Calculated properties

monoclinic Y4GaPS2 (P2/m) by r2SCAN -> real part ε_1 of the complex permittivity for 633 nm light 2.5, imaginary relative permittivity (2nk) at 633 nm 8.6
rhombohedral LiScIn4S8 (R3m) by r²SCAN shifted to the HSE06 gap -> theoretical offset of the absorption onset above the band gap 0.43 eV, optical absorption edge at 10 μm⁻¹ (direct transitions only) 3.18 eV, α_direct at λ = 589 nm 0.65 per μm, ideal PCE at 0.5 μm absorber thickness (direct transitions only) 16.0 %
Ti2Zn3 (P4/m) by r2SCAN -> stiffness matrix element C16 -19.5 GPa
C9H13N3O4 (P-1) by r²SCAN+rVV10 -> atomic volume 9 Å³ per atom
luberoite (Pt5Se4) by r2SCAN -> DOS at the Fermi level 0.31 per eV per atom
tetragonal PdPt2Zn3 (P4/mmm) by r2SCAN -> minimum Pd–Zn interatomic distance 2.64 Å, minimum Pt–Zn interatomic distance 2.65 Å
Cs3Sc2US6 (C2/m) by HSE06 -> theoretical bandgap energy 0.5 eV
CaCu2P2 (P4/nmm) by r2SCAN -> DOS at the Fermi level 0.31 per eV per atom
trigonal CsUNb2O8 (P-3m1) by r²SCAN+U shifted to the HSE06 gap -> optical absorption edge at 1 μm⁻¹ (direct transitions only) 5.04 eV, theoretical offset of the absorption onset above the band gap 1.29 eV, optical absorption edge at 10 μm⁻¹ (direct transitions only) 5.24 eV, α_direct at λ = 589 nm 0.00 per μm, ideal PCE at 0.5 μm absorber thickness (direct transitions only) 0.0 %
tetragonal RhSnIrO6 (P4_2nm), 119Sn Mössbauer spectrum by r2SCAN -> isomer shift (IS) at the Sn site relative to CaSnO3 or SnO2 0.27 mm/s, quadrupole splitting (QS) at the Sn site -0.69 mm/s, electric field gradient V_zz at Sn 8.13 ×10²¹ V/m², η of the EFG at Sn 0.36
tetragonal AlCrSbO6 (P4_2nm) by r²SCAN+U -> largest local spin moment inside an integration sphere 1.76 μ_B, stabilization energy of the best altermagnetic state over the best competing magnetic state -8.4 meV per magnetic atom
orthorhombic Y2FeGe4 (Amm2) by r2SCAN -> largest local spin moment inside an integration sphere 2.08 μ_B
monoclinic Tl3LaPu2Se6 (C2/m) by r²SCAN+rVV10 -> minimum Pu–Se interatomic distance 2.93 Å, minimum La–Se interatomic distance 3.00 Å, minimum Tl–Se interatomic distance 3.28 Å
tetragonal Sc3Pd2Al (P4/mmm) by r2SCAN -> ε_2 at 3 eV excluding the intraband (Drude) term 7.4, ε_2 at 5 eV excluding the intraband (Drude) term 12
trigonal NaCeMgBr6 (P-31c) by r²SCAN+U shifted to the HSE06 gap -> refractive index in the long-wavelength limit 1.69, electronic dielectric constant 2.85, refractive index at a wavelength of 589 nm 1.71, zero-frequency electronic birefringence Δn(0) 0.028, double refraction for 589 nm light 0.030, Abbe number 49
Sc3NbAl8 (R3m) by r2SCAN -> unscreened Drude plasma frequency ħω_p 2.40 eV, minimum Drude plasma frequency over polarization directions 1.86 eV, ħω of the lowest plasmon 15.80 eV, solar absorptance of an opaque sample 41 %, daylight transmission at 10 nm thickness 16 %, width of the hyperbolic region 0.00 eV
orthorhombic V2Rh5Ga (Pbam) by r2SCAN -> number of electrons in occupied 4p states per Ga atom 2.4, mean energy of the filled gallium 4p states measured from the Fermi level -3.92 eV
orthorhombic Sc5In2Bi2 (Cmce) by r²SCAN+rVV10 -> Bi quadrupolar coupling constant C_Q (absolute value) 61.8 MHz, highest NQR transition frequency for Bi 9.52 MHz
monoclinic Bi2FeGaO6 (Cm) by r²SCAN+U -> pressure derivative of the band gap -12.8 meV/GPa, theoretical band-gap deformation potential dE_g/d ln V 1.00 eV, theoretical V(∂E_g^dir/∂V) 1.00 eV, logarithmic volume derivative of the magnetic moment 0.07, B 78.2 GPa
cubic MnRh2S4 (Fd-3m) by HSE06 -> theoretical bandgap energy 1.9 eV
orthorhombic KNb2PS10 (Pca2_1) by r²SCAN+rVV10 -> hole effective mass along c 1.5 m_0, hole effective mass along [100] 2.6 m_0, hole effective mass along the b axis 24 m_0
tetragonal HfTiSnO6 (P4_2nm) by r2SCAN -> minimum Ti–O interatomic distance 1.95 Å, minimum Sn–O interatomic distance 2.06 Å, minimum Hf–O interatomic distance 2.08 Å
trigonal RbKCeBr6 (P-31c) by r²SCAN+rVV10 shifted to the HSE06 gap -> theoretical offset of the absorption onset above the band gap 0.19 eV, optical absorption edge at 10 μm⁻¹ (direct transitions only) 2.86 eV, α_direct at λ = 589 nm 0.00 per μm, ideal PCE at 0.5 μm absorber thickness (direct transitions only) 6.6 %
tetragonal Ni4RhCu4 (I4/mmm) by r2SCAN -> electric field gradient V_zz at Ni -0.97 ×10²¹ V/m², η of the EFG at Ni 0.23, Ni quadrupolar coupling constant C_Q (absolute value) 3.81 MHz, highest NQR transition frequency for Ni 1.92 MHz, electric field gradient V_zz at Rh 1.11 ×10²¹ V/m², η of the EFG at Rh 0.00